Calculated properties

OsP4 (space group C2/m) by r²SCAN -> net spin moment 0.00 Bohr magnetons per atom
Li₂MgF₄ (space group P4₁22) by r²SCAN -> ΔEf -3.44 eV per atom